Formula	Space group	Case	Functional	Result
HfPt2	I4/mmm	-	PET-OMat-S (machine-learned potential)	energy of formation -1.08 eV per atom
SrC2	C2/m	-	HSE	calculated band gap 3.73 eV
AuF6NO2	P2/m	at 0.5 gigapascals	HSE06+D3(BJ)	volume 13.3 Å³ per atom
As2KMg3PZn	Pmm2	-	DFT-LDA	volume 22.2 Å³ per atom
TiZn	Cmmm	-	TM	density of states within about 0.4 eV of the Fermi level 0.677 states/eV per atom
Cl4K2Te	I4/mmm	-	r²SCAN	volume 31.3 Å³ per atom
Ag8Ni	I4/mmm	-	HSE03	volume 16.9 Å³ per atom
CaNi4O8	R-3m	(0001)-plane biaxial strain: +1.5%	HSE	net moment 0.15 μB per atom